First-principles data

r2SCAN+rVV10 on r2SCAN geometries gives amorphous SiO2 with one added Ca atom (E_F = E_CBM − E_g/2) (remark: not checked against measurements; a learned potential made the glass) a lowest-energy charge state of 2 e.